DFT results

compound  method  closest Mo-Mo approach [Å]
Σ59 (553)[1-10] symmetric tilt grain boundary in bcc Mo  DFT-r2SCAN  2.38